Q: What does PBEsol give for TiMoS₄ (Cmmm)?
A: The E_form is -0.89 eV/atom.

Q: What does SevenNet-0 (machine-learned potential) give for AgZr₂ (I4/mmm)?
A: The E_form is -0.10 eV/atom.